Calculated properties

RPBE gives lithium tantalate [R3c, no. 161] (LiNbO3-type crystal, [10-11] tensile test, cell otherwise free to relax) (remark: not checked against measurements; the structure may change to another form before the highest stress; the functionals may not fail in the same way; in r2SCAN an instability sets in before the peak) an engineering tensile strain at the peak stress of 16 %.